| Crystal | System | Method | Remark | Smallest pseudocubic lattice constant [Å] | Intermediate pseudocubic lattice parameter [Å] | Longest cell edge in the pseudocubic setting [Å] |
|---|---|---|---|---|---|---|
| antipolar orthorhombic Pbca ZrO$_{2}$ with a germanium cation fraction of 6.25% | on a (111) polar-phase template at 0% epitaxial strain, in its own energetically favored orientation, one Zr$_{30}$Ge$_{2}$O$_{64}$ quasirandom configuration | r²SCAN+rVV10 | not checked against measurements | 5.032 | 5.084 | 5.248 |
| P42/nmc-phase ZrO$_{2}$ whose cation sites are 6.25% Al and whose O sites are 1.56% vacant, the vacancies compensating the dopant | zero pressure, one Zr$_{30}$Al$_{2}$O$_{63}$ SQS | DFT-LDA | not checked against measurements | 5.014 | 5.018 | 5.096 |
| tetragonal (P42/nmc) ZrO2 with Ti on 12.5% of the cation sites | clamped to the polar phase's (111) plane at 0% biaxial strain, in its own lowest orientation, one quasi-random Zr28Ti4O64 cell | r2SCAN meta-GGA | not checked against measurements; the tetragonal cell is distorted, and is tetragonal only on average | 5.054 | 5.069 | 5.289 |
| tetragonal (P42/nmc) Hf0.5Zr0.5O2 with Ga on 12.5% of the cation sites and compensating vacancies on 3.12% of the O sites | clamped to the polar phase's (001) plane at -2% biaxial strain, in its own lowest orientation, one quasi-random Hf14Zr14Ga4O62 cell | DFT (PBEsol) | not checked against measurements; the tetragonal cell is distorted, and is tetragonal only on average | 4.913 | 5.111 | 5.139 |
| polar Pca2₁ phase of Hf$_{0.5}$Zr$_{0.5}$O$_{2}$ with 6.25 cat.% Y and compensating vacancies on 1.56% of O sites | on a (001) polar-phase template at +2% epitaxial strain, in its own energetically favored orientation, one Hf$_{15}$Zr$_{15}$Y$_{2}$O$_{63}$ quasirandom configuration | DFT-LDA | not checked against measurements | 4.947 | 5.112 | 5.311 |
| antipolar Pbca-Hf$_{0.5}$Zr$_{0.5}$O$_{2}$ with 3.12% of the host cations replaced by magnesium and 1.56% of the oxygen sites left vacant to compensate | on a (001) polar-phase template at 0% epitaxial strain, in its own energetically favored orientation, one Zr$_{16}$Hf$_{15}$MgO$_{63}$ quasirandom configuration | DFT-LDA | not checked against measurements | 4.996 | 5.017 | 5.188 |
| monoclinic (P21/c) HfO2 with N on 3.12% of the anion sites and F on 3.12% of the anion sites | no external stress, supercell composition Hf$_{32}$O$_{60}$N$_{2}$F$_{2}$ | HSE06 hybrid DFT | not checked against measurements | 5.140 | 5.175 | 5.307 |
| P42/nmc-phase ZrO$_{2}$ whose cation sites are 6.25% Ga and whose O sites are 1.56% vacant, the vacancies compensating the dopant | on a (111) polar-phase template at +3% epitaxial strain, in its own energetically favored orientation, one Zr$_{30}$Ga$_{2}$O$_{63}$ quasirandom configuration | r²SCAN+rVV10 | not checked against measurements; the tetragonal cell is distorted, and is tetragonal only on average | 5.120 | 5.127 | 5.264 |
| antipolar orthorhombic (Pbca) ZrO2 with Al on 6.25% of the cation sites, Gd on 6.25% of the cation sites and compensating vacancies on 3.12% of the O sites | stress-free, one quasi-random Zr28Al2Gd2O62 cell | r2SCAN meta-GGA | not checked against measurements | 5.075 | 5.104 | 5.238 |
| m-phase HfO$_{2}$ with P21/c symmetry | polar-phase (111) in-plane lattice, ε$_{∥}$ = -1%, this phase in its lowest-energy epitaxial orientation | DFT (PBEsol) | not checked against measurements; the monoclinic phase is strongly distorted | 5.037 | 5.150 | 5.362 |
| centrosymmetric orthorhombic (Pbcn) HfO$_{2}$ with Cd dopants on 9.38% of the metal sites and dopant-compensating vacancies on 4.69% of the O sites | zero pressure, one Hf$_{29}$Cd$_{3}$O$_{61}$ SQS | r2SCAN meta-GGA | not checked against measurements | 4.923 | 5.268 | 5.756 |
| antipolar Pbca-HfO$_{2}$ with 6.25% of the host cations replaced by cobalt and 3.12% of the oxygen sites left vacant to compensate | zero pressure, one Hf$_{30}$Co$_{2}$O$_{62}$ SQS | DFT (PBEsol) | not checked against measurements | 4.980 | 5.063 | 5.206 |